First-principles data

r2SCAN predicts that the (201) AgS2 surface in No. 205 has an E_surf of 0.42 J m⁻². r2SCAN predicts that the (011) N2ScTi2 surface in No. 71 has an E_surf of 2.31 J m⁻². r2SCAN gives the (22-1) GeMg16O32Ti7 surface in No. 5 an E_surf of 1.24 J m⁻². r2SCAN predicts that the (102) surface of BaNi2P2 in I4/mmm (no spin) has an E_surf of 0.78 J m⁻². r2SCAN+rVV10 predicts that the (021) surface of SrPb3S4 in Cmmm has an E_surf of 0.39 J m⁻². r2SCAN+rVV10 predicts that the (0001) Al2Mg2S3Te2 surface in No. 164 has an E_surf of 0.12 J m⁻². r2SCAN gives the (01-12) surface of Mn3Fe2 in R-3m an E_surf of 1.79 J m⁻². r2SCAN+rVV10 predicts that the (123) Ag2CuPTe4 surface in No. 82 has an E_surf of 0.43 J m⁻².